DFT results

B3P2As (No. 25), neutral boron vacancy (site 3 of 4), 24-atom simulation cell, with respect to the elemental phases / hybrid DFT (HSE06) (remark: doubtful: it includes the strain energy of another functional's geometry) / ΔEf: 3.71 eV
SrAlVO5 (C2/c), neutral O vacancy (3-fold site), 32-atom cell, from the pure elements / r2SCAN+D3(BJ) / ΔEf: 4.36 eV
HfN (No. 194), neutral nitrogen vacancy, N-rich case, periodic cell with 36 atoms / DFT-PBEsol / ΔEf: 3.83 eV
Ge3Si11 (No. 8), neutral silicon vacancy (site 2 of 11), Si-rich case, periodic cell with 28 atoms / DFT (LDA) (remark: doubtful: it includes the strain energy of another functional's geometry) / ΔEf: 3.65 eV
Ba2AuIn4Ge3 (No. 115), neutral barium vacancy, 30-atom simulation cell, with respect to the elemental phases / hybrid DFT (HSE06) (remark: doubtful: it includes the strain energy of another functional's geometry) / ΔEf: 2.83 eV
AuSbS2 (No. 2), neutral sulfur vacancy (3-fold site), 32-atom simulation cell, with respect to the elemental phases / PET-OMAD-S (machine-learned potential) / ΔEf: 1.65 eV
PtNi5Se8 (No. 119), neutral nickel vacancy (4-fold site), 28-atom simulation cell, with respect to the elemental phases / PET-OMat-S (machine-learned potential) / ΔEf: 0.63 eV
Co2Cu2Al3 (No. 8), neutral aluminum antisite on the cobalt site (13-fold site), 35-atom simulation cell, with respect to the elemental phases / hybrid DFT (HSE06) (remark: doubtful: it includes the strain energy of another functional's geometry) / ΔEf: 1.81 eV
B7P4AsSb2 (No. 8), neutral boron vacancy (site 3 of 7), 42-atom simulation cell, with respect to the elemental phases / MS1 (remark: doubtful: it includes the strain energy of another functional's geometry) / ΔEf: 2.51 eV
Sc2Zn2Sn (No. 127), neutral scandium vacancy, 30-atom simulation cell, with respect to the elemental phases / mBEEF (remark: doubtful: it includes the strain energy of another functional's geometry) / ΔEf: 2.86 eV
Sc8As3Te4S (R-3m), neutral As vacancy, 32-atom cell, from the pure elements / DFT (r2SCAN) / ΔEf: 4.33 eV
Ta3Fe (No. 223), neutral iron vacancy, Fe-rich case, periodic cell with 32 atoms / DFT (LDA) (remark: doubtful: it includes the strain energy of another functional's geometry) / ΔEf: 3.87 eV
ZrTa2 (No. 227), neutral hydrogen interstitial, Ta-rich case, periodic cell with 24 atoms / hybrid DFT (HSE06) (remark: doubtful: it includes the strain energy of another functional's geometry) / ΔEf: -1.39 eV
CsAgPbF6 (No. 149), neutral lithium interstitial, 27-atom simulation cell, with respect to the elemental phases / DFT-PBEsol / ΔEf: -3.17 eV
RbGaP (No. 12), neutral gallium vacancy, 36-atom simulation cell, with respect to the elemental phases / PET-OMat-S (machine-learned potential) / ΔEf: 2.11 eV
Mg15Sc (No. 187), neutral magnesium vacancy (site 5 of 5), Sc-rich case, periodic cell with 48 atoms / SCAN+rVV10 (remark: doubtful: it includes the strain energy of another functional's geometry) / ΔEf: 1.08 eV